Computed values

We ran vdW-DF-C09 on MoAs2 (Cmc2_1) and found that its density of states within about 0.4 eV of the Fermi level is 0.275 states/eV per atom.

We ran DFT-HSE06 on Sc3TiNi2 (P4/mmm) and found that its density of states within about 0.4 eV of the Fermi level is 0.711 states/eV per atom.

We ran DFT-PBEsol on Ca2Ir2In (Immm) and found that its density of states within about 0.4 eV of the Fermi level is 0.504 states/eV per atom.

When YbNiPtAs2 (P4/mmm) (2 + 2 superlattice) is calculated with DFT-HSE06, the density of states within about 0.4 eV of the Fermi level is 0.382 states/eV per atom.

We ran DFT-r2SCAN on Ga6N3P2As (Pm) and found that its density of states within about 0.4 eV of the Fermi level is 0.025 states/eV per atom.

When ordered TaVGe0.5Si0.5 (P4mm) is calculated with DFT-PBEsol, the density of states within about 0.4 eV of the Fermi level is 0.564 states/eV per atom.

When 1T-TaSe2 (P-3m1) is calculated with BEEF-vdW, the density of states within about 0.4 eV of the Fermi level is 0.500 states/eV per atom, the shear modulus (Hill average) is 16.67 GPa, the Young's modulus (Hill average) is 39.03 GPa, the elastic constant C11 is 115.7 GPa, the elastic constant C12 is 17.97 GPa and the elastic constant C13 is 0.10 GPa.

When Y3PAs2 (I4/mmm) is calculated with DFT-r2SCAN, the density of states within about 0.4 eV of the Fermi level is 0.086 states/eV per atom.